Simulation summary

MnGa₄ (space group Im-3m), (110) surface plane; RPBE; adsorption energy of H by RPBE -0.24 eV; adsorption energy of OH by RPBE -0.49 eV; adsorption energy of H less that of OH by RPBE 0.25 eV
Sc₅GeTe₅ (space group C2/m), (010) surface plane; RPBE; adsorption energy of H by RPBE 0.37 eV
L12 Mn₃Ge (space group Pm-3m), (111) surface plane; RPBE (remark: relaxed again into space group P4mm); adsorption energy of H by RPBE -0.75 eV; adsorption energy of N by RPBE -1.00 eV; adsorption energy of H less that of N by RPBE 0.247 eV
CaTaPd₆ (space group P4/mmm), (001) surface plane; RPBE; adsorption energy of H by RPBE -0.37 eV
antiperovskite Sm₃InN, (100) surface plane; RPBE; adsorption energy of H by RPBE -0.63 eV
Ta₆CN₂ (space group P-31m); RPBE; adsorption energy of H by RPBE -1.15 eV
Rh (space group Fm-3m), (111) surface; RPBE; adsorption energy of H by RPBE -0.399 eV
Fe3CoGa (space group Cm), (010) surface, slab: large; RPBE; adsorption energy of H by RPBE -0.60 eV; adsorption energy of CH3 by RPBE 0.58 eV; adsorption energy of H less that of CH3 by RPBE -1.18 eV
Cu₂ZrTe₃ (space group C2/m), (100) surface plane, slab: large; RPBE (remark: relaxed again to a volume 9% larger than its try's); adsorption energy of H by RPBE 1.03 eV
Hf3ZnN (space group Cmcm), (130) surface; RPBE; adsorption energy of H by RPBE -1.01 eV
La₂Pd₄GaGe₃ (space group P4mm), (001) surface plane; RPBE; adsorption energy of H by RPBE -0.13 eV
Er₇Ni₂Te₂ (space group Imm2), (011) surface plane; RPBE; adsorption energy of H by RPBE -0.67 eV
NbRh₃Al₂ (space group P-3m1), (0001) surface plane; RPBE; adsorption energy of H by RPBE 0.04 eV; adsorption energy of S by RPBE -0.824 eV; adsorption energy of H less that of S by RPBE 0.87 eV
Pd₂Te (space group Pnma), (001) surface plane; RPBE; adsorption energy of H by RPBE 0.14 eV; adsorption energy of CO by RPBE -0.649 eV; adsorption energy of H less that of CO by RPBE 0.78 eV
Co₁₃Ni₂ (space group P-1), (001) surface plane; RPBE (remark: relaxed again to a b axis 9% longer than its try's); adsorption energy of H by RPBE -0.38 eV; adsorption energy of OH by RPBE -0.10 eV; adsorption energy of H less that of OH by RPBE -0.28 eV
Ta₄SiTe₄ (space group Pbam), (100) surface plane; RPBE; adsorption energy of H by RPBE 0.88 eV
Mg₂Pd₁₀H (space group Cmm2), (010) surface plane; RPBE; adsorption energy of H by RPBE -0.49 eV; adsorption energy of O by RPBE 1.21 eV; adsorption energy of H less that of O by RPBE -1.70 eV
TmRh4Ge2 (space group Pnma), (410) surface; RPBE; adsorption energy of H by RPBE -0.91 eV; adsorption energy of CO by RPBE -2.059 eV; adsorption energy of H less that of CO by RPBE 1.15 eV
In4PbBi4 (space group I4/m), (301) surface; RPBE (remark: relaxed again to a volume 8% larger than its try's); adsorption energy of H by RPBE 0.34 eV; adsorption energy of OH by RPBE 0.29 eV; adsorption energy of H less that of OH by RPBE 0.05 eV
antiperovskite Mn₃ZnN (space group Pm-3m), (100) surface plane; RPBE; adsorption energy of H by RPBE -0.31 eV; adsorption energy of N by RPBE -0.51 eV; adsorption energy of H less that of N by RPBE 0.199 eV
AgCuGeSe3 (space group Cc), (010) surface; RPBE; adsorption energy of H by RPBE 0.10 eV
TlSe-type InGaTe₂, (110) surface plane; RPBE (remark: relaxed again to a volume 9% larger than its try's); adsorption energy of H by RPBE 1.00 eV; adsorption energy of S by RPBE 0.40 eV; adsorption energy of H less that of S by RPBE 0.60 eV
Gd3BiO3 (space group C2/m), (100) surface; RPBE; adsorption energy of H by RPBE -0.39 eV; adsorption energy of S by RPBE -2.00 eV; adsorption energy of H less that of S by RPBE 1.61 eV
Ni₂₁Ga₂B₆ (space group Fm-3m), (111) surface plane; RPBE; adsorption energy of H by RPBE -0.55 eV; adsorption energy of CH3 by RPBE 0.60 eV; adsorption energy of H less that of CH3 by RPBE -1.15 eV